{"compound": "gaseous RhH(PF3)3", "system": "name: hydridotris(trifluorophosphine)rhodium", "method": "binary-encounter-Bethe (BEB) theory on Hartree-Fock orbitals with an ωB97M-V threshold", "remark": "not checked against measurements; Hartree-Fock's electronic state may differ from DFT's", "total electron-impact ionization cross section at 70 eV [Å²]": 18.5, "total electron-impact ionization cross section at 100 eV [Å²]": 19.7, "total electron-impact ionization cross section at 200 eV [Å²]": 17.9, "total electron-impact ionization cross section at 500 eV [Å²]": 11.8, "total electron-impact ionization cross section at 1000 eV [Å²]": 7.46}
{"compound": "low-density a-InGaZnO4 model with ρ = 5.24 g·cm⁻³", "system": "O atom (bonded to 2 In and 1 Ga at 1.84 to 2.14 Å), defect-free, quenched sample 7", "method": "r²SCAN with semicore states", "remark": "such values missed their lab check; a learned potential made the glass", "NQCC C_Q for ¹⁷O [MHz]": 5.03}
{"compound": "Cd + Re system (two neutral atoms in free space)", "system": "lowest electronic state found, head-on collision, by centre-of-mass energy", "method": "scalar-relativistic PBE0", "remark": "not checked against measurements", "turning-point distance for a collision energy of 300 eV [angstrom]": 0.975, "turning-point distance for a collision energy of 1000 eV [angstrom]": 0.737, "turning-point distance for a collision energy of 3000 eV [angstrom]": 0.543}
{"compound": "the reaction CH3C(CH)C(CH2)CH3* → CH3C(CH)C(CH)CH3* + H* on Ru(10-11)", "method": "RPBE//rev-vdW-DF2", "activation energy from the adsorbed reactant [eV]": 0.28}
{"compound": "gas-phase dissociative ionization e⁻ + BCl2(dmp) → BCl2 + dmp⁺ (rearranged) + 2 e⁻", "system": "dmp: 3-dimethylaminopropyl", "method": "ωB97M-V//ωB97X-D3(BJ)", "remark": "not checked against measurements", "thermochemical onset at 0 K [eV]": 10.44}
{"compound": "anatase TiO2 with 1 Si for Ti in 8 formula units", "system": "(101) film at 0% biaxial strain, space group P-42m, the ideal anatase cell's axes", "method": "PBEsol on r²SCAN+rVV10 geometries", "remark": "this method missed its lab check", "ion-clamped dielectric constant in the a direction": 6.41, "high-frequency relative permittivity ε_∞ in the b direction": 6.41, "high-frequency dielectric constant along c": 6.04}
{"compound": "Rh vacancy on the Rh/Si-terminated (100) surface of B20 RhSi", "system": "ideal cut, lowest-energy termination", "method": "r²SCAN + transition-state theory with r²SCAN vibrations", "remark": "this method missed its lab check on pure metals' adatoms", "log10 of the defect diffusion coefficient in cm²/s at 300 °C along the faster of two orthogonal surface directions": -19.8, "log10 of the surface mass-transport diffusivity δD (cm³/s) at 100 °C along the faster of two perpendicular surface axes of the stoichiometric crystal": -51.7, "log10 of the surface mass-transport diffusivity δD (cm³/s) at 300 °C along the faster of two perpendicular surface axes of the stoichiometric crystal": -36.5, "log10 of the surface mass-transport diffusivity δD (cm³/s) at 400 °C along the faster of two perpendicular surface axes of the stoichiometric crystal": -32.3}
{"compound": "*SiHCl3 → *SiCl3 + *H over Rh(111)", "method": "harmonic transition-state theory on RPBE//rev-vdW-DF2", "remark": "it probably has a faster way to split; no saddle, as the path falls straight to the products", "log10 of the reverse rate constant in s⁻¹ at 300 °C, per site at unit coverages": -0.1, "log10 of the reactive sticking coefficient at 300 °C": -7.8}
{"compound": "hydroxylated wurtzite ZnO(0001) (5.6 bridging OH/nm²)", "system": "band of the antisymmetric C-H stretch of CH3 bonded to Si (6 modes per cell) at the reacting site after the step O-H* + SiMe3(NMe2) → O-SiMe3* + HNMe2, 1.1 nm² cell", "method": "rev-vdW-DF2", "remark": "such values missed their lab check in r2SCAN+rVV10; the slab has an unscreened polarization field; the product may have lower forms", "ω_harm (intensity-weighted mean) [cm-1]": 2993}
{"compound": "Al[iPrNC(CH3)NiPr](CH3) on the (110) face of NiAl exposing both Al and Ni atoms", "system": "iPr-amd: N,N'-diisopropylacetamidinate", "method": "r²SCAN+rVV10//rev-vdW-DF2", "remark": "the same calculation in rev-vdW-DF2 missed its lab check", "E_form using solid Al and CH4, NH3 and H2 gases as references [eV]": 5.44}
{"compound": "zirconium thallium carbide MAX phase", "system": "r2SCAN structure", "method": "HSE06", "ρλ along the a axis at constant λ [×10⁻¹⁶ Ω m²]": 16.3, "ρλ along the c axis at constant λ [×10⁻¹⁶ Ω m²]": 85.0, "ρ·λ (constant-MFP model, with ρ taken as 3/Tr σ) [×10⁻¹⁶ Ω m²]": 22.3}
{"compound": "diamond cubic Si", "space_group": "Fd-3m", "system": "C on Si's site next to interstitial C, charge 0, spin 1, about D2d symmetry", "method": "r²SCAN on HSE06 geometries", "remark": "such values missed their lab check; not corrected for spin contamination", "ZFS parameter D (spin-spin only) [MHz]": -290, "unsigned ZFS E value (electron spin dipolar term only) [MHz]": 0.00}